We ran GGA-PBE on a neutral Mo vacancy in A15 Mo3Ga (Pm-3n) (32-atom cell) and found that its average outward relaxation of the first-neighbor shell around the defect is -0.015 Å and its maximum host-atom displacement is 0.089 Å. When a neutral bismuth-on-sulfur antisite in KBiS$_2$ (R-3m) (28-atom cell) is calculated with r²SCAN, the average outward relaxation of the first-neighbor shell around the defect is 0.165 Å and the maximum host-atom displacement is 0.315 Å. We ran GGA-PBEsol on a neutral selenium vacancy defect (4-fold site) in lacunar spinel GaNb$_4$Se$_8$ (26-atom cell) and found that its average outward relaxation of the first-neighbor shell around the defect is -0.099 Å and its maximum host-atom displacement is 0.683 Å. When a neutral silver-on-copper antisite (next to 2 Ag, 7 Al and 3 Cu) in AgCu$_4$Al$_5$ (Cm) (30-atom cell) is calculated with GGA-PBEsol, the average outward relaxation of the first-neighbor shell around the defect is 0.051 Å and the maximum host-atom displacement is 0.093 Å. We ran GGA-PBEsol on a neutral carbon vacancy defect in ZrWC$_2$ (R-3m) (28-atom cell) and found that its average outward relaxation of the first-neighbor shell around the defect is 0.100 Å and its maximum host-atom displacement is 0.132 Å. When a neutral silicon vacancy defect in Hf$_3$Si$_3$N$_8$ (R3) (28-atom cell) is calculated with GGA-PBE, the average outward relaxation of the first-neighbor shell around the defect is 0.480 Å and the maximum host-atom displacement is 1.027 Å. When a neutral bromine vacancy defect (6-fold site) in CsPbBr$_3$ (I4/mcm) (30-atom cell) is calculated with DFT-LDA, the average outward relaxation of the first-neighbor shell around the defect is -0.158 Å and the maximum host-atom displacement is 0.170 Å. When a neutral zinc vacancy defect (site 2 of 4) in MgZn$_2$O$_3$ (Cm) (36-atom cell) is calculated with GGA-PBE, the average outward relaxation of the first-neighbor shell around the defect is 0.238 Å and the maximum host-atom displacement is 0.277 Å. When a neutral In-on-P antisite (site 2 of 2) in In4P3As (Amm2) (32-atom cell) is calculated with GGA-PBEsol, the average outward relaxation of the first-neighbor shell around the defect is 0.173 Å and the maximum host-atom displacement is 0.241 Å. When a neutral Mo vacancy in 2H-MoS2 (P63/mmc) (under +1.5% of biaxial strain in the (0001) plane, 24-atom cell) is calculated with PBE+D3(BJ), the average outward relaxation of the first-neighbor shell around the defect is 0.006 Å and the maximum host-atom displacement is 0.041 Å. When a neutral tungsten vacancy defect (next to 2 Mo and 6 W) in W$_6$Mo (C2/m) (28-atom cell) is calculated with r²SCAN, the average outward relaxation of the first-neighbor shell around the defect is -0.022 Å and the maximum host-atom displacement is 0.037 Å. We ran GGA-PBE on a neutral Ga vacancy in SrGa2H2 (P-3m1) (30-atom cell) and found that its average outward relaxation of the first-neighbor shell around the defect is 0.445 Å and its maximum host-atom displacement is 0.445 Å.